Calculated properties

Within r²SCAN, with faces that a learned potential relaxed and DFT didn't, NaSc₆N₂ (P3̄m1, No. 164) is found to have a formation energy of a 5 nm particle, from slabs that a learned potential relaxed and DFT didn't of -0.770 eV per atom.
Within r²SCAN+U, with faces that a learned potential relaxed and DFT didn't, Mg₇NiO₈ (P4/mmm, No. 123) (face: (0 0 1)) is found to have a formation energy of a 5 nm particle, from slabs that a learned potential relaxed and DFT didn't of -2.728 eV per atom.
Within r²SCAN+D4, with faces that a learned potential relaxed and DFT didn't, anti-CdCl2-type Y₂C is found to have a formation energy of a 5 nm particle, from slabs that a learned potential relaxed and DFT didn't of -0.200 eV per atom.
Li₂PbGeTe₄ (I4̄2m, No. 121) was studied in r²SCAN+rVV10, with faces that a learned potential relaxed and DFT didn't, where its formation energy of a 5 nm particle, from slabs that a learned potential relaxed and DFT didn't equals -0.461 eV per atom.
Within r²SCAN, with faces that a learned potential relaxed and DFT didn't, Cs₂KNbF₆ (I4/mmm, No. 139) is found to have a formation energy of a 5 nm particle, from slabs that a learned potential relaxed and DFT didn't of -3.025 eV per atom.
KTi₃Sb₄Te (P6/mmm, No. 191) was studied in r²SCAN+rVV10, with faces that a learned potential relaxed and DFT didn't, where its formation energy of a 5 nm particle, from slabs that a learned potential relaxed and DFT didn't equals -0.400 eV per atom.
V₅B₂HSe (I4/mcm, No. 140) (face: (0 0 1)) was studied in r²SCAN, with faces that a learned potential relaxed and DFT didn't, where its formation energy of a 5 nm particle, from slabs that a learned potential relaxed and DFT didn't equals -0.452 eV per atom.
Sr₃NiNb₂O₉ (P3̄c1, No. 165) was studied in r²SCAN, with faces that a learned potential relaxed and DFT didn't, where its formation energy of a 5 nm particle, from slabs that a learned potential relaxed and DFT didn't equals -2.832 eV per atom.
Within r²SCAN, with faces that a learned potential relaxed and DFT didn't, K2NaNbF6 (I4/m) is found to have a formation energy of a 5 nm particle, from slabs that a learned potential relaxed and DFT didn't of -3.014 eV per atom.
Within r²SCAN+rVV10, with faces that a learned potential relaxed and DFT didn't, Cs₅Y₆CuSe₁₂ (P321, No. 150) is found to have a formation energy of a 5 nm particle, from slabs that a learned potential relaxed and DFT didn't of -1.815 eV per atom.
Within r²SCAN+rVV10, with faces that a learned potential relaxed and DFT didn't, RbInAsTe (Cmcm) is found to have a formation energy of a 5 nm particle, from slabs that a learned potential relaxed and DFT didn't of -0.519 eV per atom.
CuAlP4 (P41) was studied in r²SCAN, with faces that a learned potential relaxed and DFT didn't, where its formation energy of a 5 nm particle, from slabs that a learned potential relaxed and DFT didn't equals -0.168 eV per atom.
Ta₂₀Si₁₃ (C2/c, No. 15) was studied in r²SCAN, with faces that a learned potential relaxed and DFT didn't, where its formation energy of a 5 nm particle, from slabs that a learned potential relaxed and DFT didn't equals -0.300 eV per atom.
Rb₂SnTe₃ (C2/m, No. 12) was studied in r²SCAN+rVV10, with faces that a learned potential relaxed and DFT didn't, where its formation energy of a 5 nm particle, from slabs that a learned potential relaxed and DFT didn't equals -0.749 eV per atom.
Within r²SCAN+rVV10, with faces that a learned potential relaxed and DFT didn't, Tl₂Mg₃Te₄ (P3̄m1, No. 164) is found to have a formation energy of a 5 nm particle, from slabs that a learned potential relaxed and DFT didn't of -0.670 eV per atom.
Within r²SCAN, with faces that a learned potential relaxed and DFT didn't, Nb3Hg2B4 (P-3m1) (face: (0 0 1)) is found to have a formation energy of a 5 nm particle, from slabs that a learned potential relaxed and DFT didn't of -0.330 eV per atom.
Within PBEsol, with faces that a learned potential relaxed and DFT didn't, HgIn₂SnP₄ (I4̄, No. 82) is found to have a formation energy of a 5 nm particle, from slabs that a learned potential relaxed and DFT didn't of 0.073 eV per atom.
KGa₅Ge₃Si₁₂Se₄ (P3̄m1, No. 164) was studied in r²SCAN+rVV10, with faces that a learned potential relaxed and DFT didn't, where its formation energy of a 5 nm particle, from slabs that a learned potential relaxed and DFT didn't equals -0.130 eV per atom.
Within r²SCAN, with faces that a learned potential relaxed and DFT didn't, Mn5Ge4O18 (C2/m) is found to have a formation energy of a 5 nm particle, from slabs that a learned potential relaxed and DFT didn't of -1.785 eV per atom.
Within r²SCAN+rVV10, with faces that a learned potential relaxed and DFT didn't, LaPt₂Ga₄ (I4/mmm, No. 139) (face: (0 0 1)) is found to have a formation energy of a 5 nm particle, from slabs that a learned potential relaxed and DFT didn't of -0.528 eV per atom.
Within r²SCAN, with faces that a learned potential relaxed and DFT didn't, Cr₂B₃ (Cmcm, No. 63) is found to have a formation energy of a 5 nm particle, from slabs that a learned potential relaxed and DFT didn't of -0.196 eV per atom.
C15 CsBi₂ was studied in r²SCAN+rVV10, with faces that a learned potential relaxed and DFT didn't, where its formation energy of a 5 nm particle, from slabs that a learned potential relaxed and DFT didn't equals -0.295 eV per atom.
Within r²SCAN, with faces that a learned potential relaxed and DFT didn't, Ga₂WN₄ (Fd3̄m, No. 227) is found to have a formation energy of a 5 nm particle, from slabs that a learned potential relaxed and DFT didn't of -0.205 eV per atom.
InSn₃ (I4̄2d, No. 122) (face: (0 0 1)) was studied in r²SCAN+rVV10, with faces that a learned potential relaxed and DFT didn't, where its formation energy of a 5 nm particle, from slabs that a learned potential relaxed and DFT didn't equals 0.216 eV per atom.
Bi₃Ga₅O₁₂ (Ia3̄d, No. 230) was studied in r²SCAN, with faces that a learned potential relaxed and DFT didn't, where its formation energy of a 5 nm particle, from slabs that a learned potential relaxed and DFT didn't equals -1.663 eV per atom.
KSc21Te32 (P2/m) was studied in r²SCAN+rVV10, with faces that a learned potential relaxed and DFT didn't, where its formation energy of a 5 nm particle, from slabs that a learned potential relaxed and DFT didn't equals -1.297 eV per atom.
Within r²SCAN, with faces that a learned potential relaxed and DFT didn't, LaZr2Si (P42/n) is found to have a formation energy of a 5 nm particle, from slabs that a learned potential relaxed and DFT didn't of -0.144 eV per atom.
Ti6Hg2O3 (P-3m1) was studied in r²SCAN, with faces that a learned potential relaxed and DFT didn't, where its formation energy of a 5 nm particle, from slabs that a learned potential relaxed and DFT didn't equals -1.373 eV per atom.
Within r²SCAN+rVV10, with faces that a learned potential relaxed and DFT didn't, K₂TeSe₃ (P2₁3, No. 198) is found to have a formation energy of a 5 nm particle, from slabs that a learned potential relaxed and DFT didn't of -0.712 eV per atom.
Li₂Mg₃Al₂Te₂Se₅ (P3̄m1, No. 164) was studied in r²SCAN, with faces that a learned potential relaxed and DFT didn't, where its formation energy of a 5 nm particle, from slabs that a learned potential relaxed and DFT didn't equals -1.079 eV per atom.
Within r²SCAN, with faces that a learned potential relaxed and DFT didn't, Ti2O (P42/mnm) (face: (0 0 1)) is found to have a formation energy of a 5 nm particle, from slabs that a learned potential relaxed and DFT didn't of -1.720 eV per atom.
Within revTPSS, with faces that a learned potential relaxed and DFT didn't, Zr₃O (P6₂22, No. 180) is found to have a formation energy of a 5 nm particle, from slabs that a learned potential relaxed and DFT didn't of -1.161 eV per atom.